Relaxed structures from a DFT study of As on N's site next to Zn on Ga's site in GaN (P63mc)

They can include metastable forms, forms that only their symmetry keeps from distorting, and reference structures, such as a clean host or a free molecule. Many lattices were held, and may come from another functional. Learned potentials proposed many of the starting structures, and made any amorphous part.

A supercell with the defect (1 As, 77 Ga, 77 N and 1 Zn atoms, charge +1), relaxed in r2SCAN:
156
Lattice="11.1438 -2.7574 5.1846 -1.592 -8.2721 10.3692 6.3679 -5.5148 -10.3692" pbc="T T T"
N 7.958 -6.433 -8.412
Ga 6.358 -7.354 -7.79
N 6.361 -7.356 -5.842
N 9.568 -7.366 -5.843
N 12.736 -7.343 -5.792
N 4.769 -4.604 -5.843
Ga 7.968 -6.463 -5.255
Ga 6.375 -9.184 -5.182
Ga 9.548 -9.195 -5.174
Ga 4.781 -6.433 -5.186
Ga 11.139 -6.431 -5.18
N 7.972 -6.471 -3.306
N 6.342 -3.648 -3.305
N 6.368 -9.188 -3.23
N 9.551 -9.201 -3.226
N 12.736 -9.192 -3.224
N 15.913 -9.196 -3.24
N 4.79 -6.425 -3.227
N 11.136 -6.438 -3.231
N 3.188 -3.676 -3.231
Ga 8.001 -4.574 -2.954
Ga 4.773 -10.108 -2.598
Ga 7.958 -10.114 -2.593
Ga 11.149 -10.116 -2.592
Ga 14.327 -10.113 -2.59
Ga 9.554 -7.365 -2.593
Ga 12.733 -7.355 -2.59
Ga 15.909 -7.361 -2.61
Ga 6.382 -7.347 -2.606
Ga 4.787 -4.585 -2.606
N 11.213 -4.646 -0.678
As 8.042 -4.544 -0.654
N 6.356 -12.868 -0.642
N 4.769 -10.116 -0.646
N 7.958 -10.109 -0.639
N 11.177 -10.138 -0.644
N 14.341 -10.111 -0.637
N 6.374 -7.366 -0.639
N 9.608 -7.447 -0.637
N 12.75 -7.367 -0.636
N 3.205 -7.34 -0.636
N 4.766 -4.577 -0.638
N 3.17 -1.83 -0.638
Ga 4.769 -11.953 0.005
Ga 11.155 -11.96 -0.004
Ga 7.939 -11.94 -0.001
Ga 14.327 -11.943 -0.001
Ga 9.593 -9.263 0.003
Ga 3.187 -9.182 -0.004
Ga 6.356 -9.222 -0.003
Ga 12.751 -9.2 0.001
Ga 11.16 -6.456 0.006
Ga 4.791 -6.422 0.018
Ga 14.332 -6.442 -0.003
Ga 3.146 -3.666 0.006
Ga 1.58 -0.912 0.007
Ga 8.024 -6.703 0.139
Ga 6.161 -3.48 0.142
N 9.544 -14.698 1.948
N 11.151 -11.951 1.946
N 3.185 -9.186 1.946
N 6.363 -9.191 1.942
N 4.772 -11.949 1.955
N 7.957 -11.942 1.952
N 14.332 -11.944 1.953
N 9.568 -9.203 1.953
N 12.746 -9.196 1.955
N 7.963 -6.492 2.046
N 1.594 -6.432 1.954
N 4.78 -6.429 1.966
N 11.145 -6.445 1.96
N 3.174 -3.68 1.951
N 6.318 -3.644 2.046
N 9.554 -3.677 2.066
Ga 6.367 -12.865 2.583
Ga 9.558 -12.861 2.574
Ga 12.74 -12.86 2.592
Ga 4.771 -10.106 2.576
Ga 7.962 -10.096 2.573
Ga 11.157 -10.119 2.594
Ga 14.34 -10.106 2.593
Ga 3.18 -7.353 2.594
Ga 6.343 -7.373 2.635
Ga 9.58 -7.381 2.639
Ga 12.744 -7.362 2.589
Ga 1.585 -4.598 2.6
Ga 4.744 -4.603 2.638
Ga 7.939 -4.608 2.602
Ga 11.154 -4.624 2.628
Ga 3.186 -1.84 2.581
Ga 6.358 -1.799 2.642
N 6.376 -12.862 4.544
N 9.579 -12.875 4.517
N 12.747 -12.863 4.543
N 1.617 -10.118 4.54
N 4.778 -10.092 4.522
N 7.967 -10.08 4.516
N 11.154 -10.111 4.545
N 3.179 -7.35 4.546
N 12.731 -7.358 4.542
N 1.59 -4.595 4.549
N 14.318 -15.62 4.57
N 6.356 -7.358 4.573
N 9.561 -7.356 4.575
N 4.766 -4.603 4.575
N 7.944 -4.604 4.554
N 11.143 -4.604 4.57
Ga 4.752 -11.929 5.114
Ga 8.006 -11.92 5.091
Ga 12.732 -14.694 5.201
Ga 11.157 -11.95 5.179
Ga 3.195 -9.182 5.187
Ga 6.371 -9.195 5.188
Ga 9.562 -9.194 5.191
Ga 12.744 -9.194 5.188
Ga 1.59 -6.432 5.186
Ga 4.768 -6.439 5.205
Ga 7.955 -6.438 5.193
Ga 11.145 -6.44 5.202
Ga 6.363 -3.677 5.197
Ga 9.538 -3.684 5.179
N 8.033 -11.908 7.023
N 12.731 -14.702 7.146
N 11.158 -11.947 7.129
N 3.177 -9.185 7.136
N 6.363 -9.198 7.136
N 9.561 -9.186 7.137
N 1.579 -6.436 7.136
N 4.773 -6.441 7.149
N 7.957 -6.437 7.143
N 11.145 -6.435 7.145
Ga 9.564 -12.868 7.751
Ga 12.743 -12.867 7.771
Ga 1.591 -10.11 7.776
Ga 4.769 -10.101 7.774
Ga 7.966 -10.104 7.755
Ga 11.146 -10.112 7.77
Ga -0.01 -7.357 7.774
Ga 6.368 -7.358 7.78
Ga 3.175 -7.345 7.776
Ga 9.55 -7.349 7.772
N 11.141 -10.114 9.729
N 4.719 -10.012 9.729
N 7.957 -10.03 9.693
N 3.164 -7.312 9.726
N 6.374 -7.348 9.73
N 9.558 -7.333 9.726
Ga 11.193 -11.953 10.368
Ga 6.361 -9.176 10.375
Ga 9.574 -9.15 10.368
Ga 3.135 -9.124 10.371
Zn 8.352 -11.726 10.55
N 11.135 -11.957 12.32
N 6.36 -9.189 12.329
N 9.54 -9.194 12.32
Ga 7.94 -10.091 12.997
